Calculated properties

Q: What does r2SCAN give for IrPtGeSi (space group Pm) (-1.5% biaxial strain in the (001) plane, indexed on the ordered cell)?
A: The electronic DOS in a window of about ±0.4 eV centered on the Fermi energy is 0.156 states/eV per atom.

Task: estimate the PBE+D3(BJ) result for ordered GaTe0.5Se0.5 (space group R3m).
Answer: enthalpy of formation -0.4 eV per atom

Q: What does PBE give for NaHg2SI (space group P4/mmm)?
A: The incompressibility is 22 GPa.

Task: estimate the PET-OMat-S (machine-learned potential) result for Zn(Ga) in GaBP2 (space group P3m1) (1 in every 9 substituted).
Answer: ΔE_sub 0.4 eV

Task: estimate the PBEsol result for Au3PS3 (space group R3c).
Answer: static k value 11

Task: estimate the revTPSS result for the (10-10) surface of CsCdBr3 (space group P63/mmc) (19.8 Å film).
Answer: IP 5.8 eV

Task: estimate the r2SCAN result for YSb (space group Immm).
Answer: electronic DOS in a window of about ±0.4 eV centered on the Fermi energy 0.123 states/eV per atom

Task: estimate the SCAN result for a sheet of Sn2AsPCl2 (space group Pm) (1 layer) (remark: doubtful).
Answer: IP 6.0 eV